| crystal | symmetry | method | result |
|---|---|---|---|
| CsNiBr3 | Pm-3m | HSE06 | theoretical minimum direct energy gap 2.37 eV |
| Cs2V5O13 | I4mm | a test of r2SCAN+U's magnetic order (no splitting calculated) | HSE06-calculated average altermagnetic (AM) splitting of opposite-spin bands 0.000 eV |
| KAuSn2 | I-42m | r2SCAN+rVV10 | formation energy from the elements -0.2 eV/atom |
| MgZn2S3 | Imm2 | r2SCAN | theoretical minimum direct energy gap 3.10 eV |